Calculated properties

formula	space group	case	functional	remark	result
trigonal BaMg2Bi2	No. 164	-	r2SCAN+rVV10	-	Raman scattering efficiency of the strongest peak above 50 cm⁻¹ 2204.3 10⁻⁹ per cm and steradian; combined scattering efficiency of all Raman peaks above 50 cm⁻¹ (longitudinal optical phonons omitted) 4758.3 10⁻⁹ per cm and steradian; strongest-peak-to-total Raman area ratio A_peak/A_total 46 %; ω_max(Γ) without LO-TO splitting 233 1/cm
orthorhombic Hf3PtC	No. 63	-	r2SCAN	-	incompressibility 182 GPa
TbFeO3	R-3	-	r2SCAN+U	4f levels left out	calculated electronic band gap 2.95 eV
trigonal Ba2Pt3	No. 164	spin-orbit: if heavy	the Boltzmann equation for a metal (r2SCAN, scaled by Ziman's formula, with PBEsol's spin-orbit correction)	-	phonon-limited resistivity at 77 K from the Ziman formula (r2SCAN, including any spin-orbit correction) 7.08 μΩ-cm